Computed values

Crystal & Functional & Nearest-neighbour distance to Co at the foot of the step [Å] & Bader partial charge at the base of the step [e] & Size of the Hirshfeld local spin moment at the step foot [μB] \\
\hline
single Ir adatom at an A step (with a square microfacet) of Co(0001) & RPBE & 2.44 & -0.55 & 1.17 \\